Calculated properties

germanium dangling bond back-bonded to three germanium atoms near the interface of GeO2 with Ge(001), 1.5 Å into the Ge from interface 2, total charge 0, reaction: Ge• + H2O → Ge-OH + H; HISS (remark: one path at one site in one model; the released atom ends up bonded, not free; an end point may not be fully relaxed; not checked against measurements); EIS − E(DB⁰) − E(H2O, gas): 0.13 eV
a Si dangling bond (backed by one Ge, one O and one Si) near the interface of SiO2 on Si0.5Ge0.5(001) strained to Si, 0.7 Å into the Si0.5Ge0.5 from interface 2, total charge 0, reaction: Si• + H2O → Si-OH + H; RPBE (remark: one path at one site in one model; the released atom ends up bonded, not free; not checked against measurements); EIS − E(DB⁰) − E(H2O, gas): 1.47 eV; ETS relative to neutral DB + H2O(g): 1.62 eV
a Si dangling bond (backed by two C and one N) near the interface of nitrided SiO2 on 4H-SiC(11-20), 0.6 Å into the 4H-SiC from interface 2, total charge 0, reaction: Si• + H2O → Si-OH + H; RPBE (remark: one path at one site in one model; the bonds that change differ from those named; an end point may not be fully relaxed; the reactants have a lower arrangement; not checked against measurements); EIS − E(DB⁰) − E(H2O, gas): 0.46 eV
a Si dangling bond (backed by one Ge, one O and one Si) near the interface of HfO2/SiO2 on Si0.5Ge0.5(001) strained to Si, 0.7 Å into the Si0.5Ge0.5 from interface 1, the upper (001) face of Si0.5Ge0.5 against SiO2, total charge 0, reaction: Si• + H2O → Si-OH + H; r2SCAN (remark: one path at one site in one model; the released atom ends up bonded, not free; not checked against measurements); EIS − E(DB⁰) − E(H2O, gas): -1.64 eV; ETS relative to neutral DB + H2O(g): 0.29 eV
unsaturated bond on a Si atom bonded to three C atoms, close to the interface of Al2O3 on 4H-SiC(0001), 0.8 Å into the 4H-SiC from interface 1, the Si face, (0001), of 4H-SiC against Al2O3, total charge 0, reaction: Si• + H2O → Si-OH + H; RPBE (remark: one path at one site in one model; an end point may not be fully relaxed; not checked against measurements); EIS − E(DB⁰) − E(H2O, gas): 0.54 eV
near-interface As dangling bond back-bonded to one Al, one Ga and one In in Al2O3/As-terminated In0.5Ga0.5As(001), 1.1 Å into the In0.5Ga0.5As from interface 1, the upper As-terminated (001) face of In0.5Ga0.5As against Al2O3, total charge 0, reaction: among the atoms of As• + H2O, a step that breaks O-H and forms As-H; LC-ωPBE (remark: one path at one site in one model; may include a change elsewhere in the stack; not checked against measurements); EIS − E(DB⁰) − E(H2O, gas): -0.55 eV